Calculated properties

Formula  Symmetry  System  Method  Remark  Result
NbW2S5Se  -  sheet, +3% uniaxial strain along a shortest lattice vector, other dimensions held  rev-vdW-DF2  -  average DOS within approximately ±0.2 eV of the Fermi level 0.307 states/eV per atom; strain energy per atom 10.77 meV/atom; uniaxial stress as force per unit width (positive for tension) 3.648 N/m
wurtzite ZnO  P63mc  +1% uniaxial strain along [0001]  DFT (PBE)  -  strain energy per atom 0.501 meV/atom; uniaxial stress (tension positive) 1.439 GPa
Sn₂SSe₃  P3̄m1, trigonal  -  DFT-LDA  doubtful: it includes the strain energy of another functional's geometry  E_f -0.2 eV atom⁻¹
MnFeTe₂  P3̄m1, trigonal  (0001) in-plane biaxial strain of -0.5%  DFT (PBE)  -  average DOS within approximately ±0.2 eV of the Fermi level 0.611 states/eV per atom; spin polarization near the Fermi level 1.80 %; largest single-site spin moment (m_max) 3.297 μ_B